Calculated properties

## Fe2Ge2Yb (I4/mmm, #139), spins ferromagnetic
DFT-r2SCAN results
remark: doubtful
magnetization M: 1.0 Bohr magnetons per atom

## O2V (Fmm2, #42)
DFT (LDA) results
remark: doubtful: the cell isn't fully relaxed
magnetization M: 0.1 Bohr magnetons per atom

## CFe2SnV (P4/mmm, #123)
r²SCAN+SOC results
remark: not the ground state
magnetization M: 0.9 Bohr magnetons per atom

## Cr3Co (Pm-3n), -0.8% uniaxial strain along [001]
DFT (LDA) results
magnetization M: 0.1 Bohr magnetons per atom